formula	system	functional	remark	outward kinetic energy left to the HfClO(OH) once it has escaped (estimated after a recoil of 19.93 eV) [eV]	outward kinetic energy left to the HfClO(OH) once it has escaped (estimated after a recoil of 33.21 eV) [eV]
initially bare amorphous HfO2 surface modified by 2.5 added HCl per nm²	recoil ejection of Hf from the surface, kick along the outward normal to the Hf atom, which has 5 Hf-O and 2 Hf-Cl bonds to the surface and lies 1.56 Å below the highest atom, 1.19 nm² cell at 0 K	r²SCAN molecular dynamics	not checked against measurements; a learned potential made the glass	2.47	15.32